First-principles data

Q: What does r2SCAN give for LaPdP (space group F-43m)?
A: The hole mass (harmonic mean over directions) is 0.219 m_e.

Q: What does r2SCAN give for Fr6H2Br3Cl (space group Cm)?
A: The mean electronic relative permittivity is 2.665 and the long-wavelength refractive index (mean over directions) is 1.632.

Task: estimate the HSE06+D3(BJ) result for ditungsten trinitride (space group P63/mmc).
Answer: volume 10.7 Å³/atom

Task: estimate the BEEF-vdW result for Rh3AsP (space group I212121) (+0.8% (100) biaxial strain).
Answer: density of states within about 0.2 eV of the Fermi level 0.532 states/eV per atom, energy relative to the unstrained cell 1.538 meV/atom and mean in-plane stress, positive in tension 2.248 GPa

Task: estimate the rev-vdW-DF2 result for ZnAl2SnO6 (space group P-3m1).
Answer: bulk modulus 90 GPa

Q: What does r2SCAN give for strontium hafnium oxide (space group R-3)?
A: The lowest optical phonon at the zone centre (negative if imaginary) is 115.8 cm⁻¹, the mean electronic relative permittivity is 3.629, the long-wavelength refractive index (mean over directions) is 1.905 and the birefringence (extraordinary less ordinary index) is -0.089.

Q: What does HSE06 give for V2Sn (space group I4/mmm) (at 3 GPa) (remark: without LO-TO splitting)?
A: The highest zone-center phonon is 275 cm-1.

Q: What does r2SCAN give for MgZn2In2O6 (space group R3m)?
A: The lattice constant a is 3.416 Å, the lattice constant c is 41.55 Å, the density is 5.705 g/cm³, the mean distance to the nearest neighbour is 1.999 Å, the shortest distance from O to its first shell of neighbours is 1.928 Å and the longest distance from O to its first shell of neighbours is 2.215 Å.